Simulation summary

| formula | symmetry | functional | remark | net magnetic moment [μB per atom] |
|---|---|---|---|---|
| CuAsP | No. 14 | r2SCAN meta-GGA | - | 0.0 |
| Sr13Sn5Te18 | No. 8 | r2SCAN+rVV10 | - | 0.0 |
| LiScPtSn | F-43m | r2SCAN+rVV10 | - | 0.0 |
| NaCuIn2O4 | No. 164 | r2SCAN meta-GGA | - | 0.0 |
| ThGe | Cmcm | r2SCAN meta-GGA | - | 0.0 |
| chalcopyrite MgSiP2 | No. 122 | r2SCAN meta-GGA | - | 0.0 |
| LaO(ClO2) | No. 54 | r2SCAN+rVV10 | - | 0.0 |
| La3YSb2 | No. 115 | r2SCAN meta-GGA | the magnetic order is undecided | 0.0 |
| (NH4)2CuBr3 | Pnma | r2SCAN+rVV10 | - | 0.0 |
| Pb2InCl5 | I4/mcm | r2SCAN+rVV10 | - | 0.0 |
| PtAu2 | No. 139 | r2SCAN meta-GGA | - | 0.0 |
| LaSnO2Cl | No. 107 | r2SCAN meta-GGA | - | 0.0 |